compound; theory; remark; height of sodium above the surface atomic plane of the 2D layer (charge state -1) [Å]; Bader net charge on sodium in charge state -1 [e]
substrate-free 1L-InSe with one adsorbed Na atom; HSE; such sites, shapes and spins missed their lab check; 1.83; 0.86